DFT results

1. LaScPt$_{2}$ in Amm2: DFT-r2SCAN mean Bader charge (La) 1.49 e, mean Bader charge (Sc) 1.66 e, mean Bader charge (Pt) -1.58 e
2. Sc$_{4}$GeBiSe$_{2}$ in P2/m: DFT-r2SCAN mean Bader charge (Sc) 1.60 e, mean Bader charge (Ge) -1.94 e, mean Bader charge (Bi) -1.52 e, mean Bader charge (Se) -1.47 e
3. HfTiCu$_{3}$ in P4/nmm: DFT-r2SCAN mean Bader charge (Hf) 1.39 e, mean Bader charge (Ti) 0.82 e, mean Bader charge (Cu) -0.72 e
4. MgZn2-type YTc$_{2}$: DFT-r2SCAN mean Bader charge (Y) 1.56 e, mean Bader charge (Tc) -0.78 e
5. Sc$_{2}$ZrFe in Cmcm: DFT-r2SCAN mean Bader charge (Sc) 1.22 e, mean Bader charge (Zr) -0.08 e, mean Bader charge (Fe) -2.36 e
6. SrSiS3 in P21/c: r2SCAN+rVV10 mean Bader charge (Sr) 1.59 e, mean Bader charge (Si) 2.69 e, mean Bader charge (S) -1.43 e
7. LaHBr2 in P63/mmc: r2SCAN+rVV10 mean Bader charge (La) 1.92 e, mean Bader charge (H) -0.60 e, mean Bader charge (Br) -0.66 e
8. LaIrC in P4$_{2}$/mmc: DFT-r2SCAN mean Bader charge (La) 1.75 e, mean Bader charge (Ir) -0.47 e, mean Bader charge (C) -1.28 e
9. RhPd$_{6}$Ag in C2/m: DFT-r2SCAN mean Bader charge (Rh) 0.16 e, mean Bader charge (Pd) -0.05 e, mean Bader charge (Ag) 0.14 e
10. CaLaPdSi$_{3}$ in Fmmm: DFT-r2SCAN mean Bader charge (Ca) 1.44 e, mean Bader charge (La) 1.52 e, mean Bader charge (Pd) -1.15 e, mean Bader charge (Si) -0.60 e
11. Y3Rh4Sn in R-3m: DFT-r2SCAN mean Bader charge (Y) 1.63 e, mean Bader charge (Rh) -1.27 e, mean Bader charge (Sn) 0.19 e
12. ScCrF$_{5}$ in P2$_{1}$/c: r2SCAN+U mean Bader charge (Sc) 2.27 e, mean Bader charge (Cr) 1.61 e, mean Bader charge (F) -0.78 e
13. La2CuScS5 in Cmc21: DFT-r2SCAN mean Bader charge (La) 1.91 e, mean Bader charge (Cu) 0.48 e, mean Bader charge (Sc) 1.83 e, mean Bader charge (S) -1.23 e
14. Ca4Rh in Pm-3m: DFT-r2SCAN mean Bader charge (Ca) 0.92 e, mean Bader charge (Rh) -3.68 e
15. Ni5RhZn4 in P4/mmm: DFT-r2SCAN mean Bader charge (Ni) -0.15 e, mean Bader charge (Rh) -0.17 e, mean Bader charge (Zn) 0.23 e
16. Mg3Rh2ZnIn3 in P-62m: DFT-r2SCAN mean Bader charge (Mg) 1.57 e, mean Bader charge (Rh) -1.66 e, mean Bader charge (Zn) -0.58 e, mean Bader charge (In) -0.28 e
17. Ba$_{3}$Pt$_{4}$Ga$_{4}$ in Cmcm: DFT-r2SCAN mean Bader charge (Ba) 1.28 e, mean Bader charge (Pt) -1.39 e, mean Bader charge (Ga) 0.43 e
18. Ta$_{3}$Mo$_{4}$Cr in P4/mmm: DFT-r2SCAN mean Bader charge (Ta) 0.57 e, mean Bader charge (Mo) -0.47 e, mean Bader charge (Cr) 0.19 e
19. BaCa2Ag in Immm: DFT-r2SCAN mean Bader charge (Ba) 0.90 e, mean Bader charge (Ca) 0.56 e, mean Bader charge (Ag) -2.02 e
20. NaBe2GaF8 in C2/m: DFT-r2SCAN mean Bader charge (Na) 0.93 e, mean Bader charge (Be) 1.79 e, mean Bader charge (Ga) 2.24 e, mean Bader charge (F) -0.84 e
21. Mg$_{5}$Pt$_{2}$ in Ibam: DFT-r2SCAN mean Bader charge (Mg) 1.52 e, mean Bader charge (Pt) -3.79 e
22. V$_{6}$AuAl$_{5}$ in Immm: DFT-r2SCAN mean Bader charge (V) 0.35 e, mean Bader charge (Au) -2.49 e, mean Bader charge (Al) 0.08 e
23. K$_{2}$PbZrTe$_{4}$ in P2/m: r2SCAN+rVV10 mean Bader charge (K) 0.79 e, mean Bader charge (Pb) 0.77 e, mean Bader charge (Zr) 1.85 e, mean Bader charge (Te) -1.05 e
24. In4Sn2Bi in R-3m: DFT-r2SCAN mean Bader charge (In) 0.06 e, mean Bader charge (Sn) -0.07 e, mean Bader charge (Bi) -0.10 e
25. Rb3LiSi4 in Pnma: DFT-r2SCAN mean Bader charge (Rb) 0.75 e, mean Bader charge (Li) 0.86 e, mean Bader charge (Si) -0.78 e
26. ScMg2 in I4/mmm: DFT-r2SCAN mean Bader charge (Sc) 0.79 e, mean Bader charge (Mg) -0.40 e
27. NaLiZn$_{2}$Cl$_{6}$ in C2/c: r2SCAN+rVV10 mean Bader charge (Na) 0.88 e, mean Bader charge (Li) 0.92 e, mean Bader charge (Zn) 1.19 e, mean Bader charge (Cl) -0.70 e
28. V$_{3}$O$_{7}$ in P2$_{1}$: r2SCAN+U mean Bader charge (V) 2.33 e, mean Bader charge (O) -1.00 e
29. Al$_{8}$SiO$_{14}$ in Pmc2$_{1}$: DFT-r2SCAN mean Bader charge (Al) 2.58 e, mean Bader charge (Si) 3.32 e, mean Bader charge (O) -1.71 e
30. Sr$_{2}$C$_{3}$ in Fdd2: DFT-r2SCAN mean Bader charge (Sr) 1.44 e, mean Bader charge (C) -0.96 e
31. V4GaAlN2 in P-6m2: DFT-r2SCAN mean Bader charge (V) 1.05 e, mean Bader charge (Ga) -0.65 e, mean Bader charge (Al) -0.15 e, mean Bader charge (N) -1.70 e
32. Pd$_{5}$AgS in P4/mmm: DFT-r2SCAN mean Bader charge (Pd) 0.04 e, mean Bader charge (Ag) 0.14 e, mean Bader charge (S) -0.32 e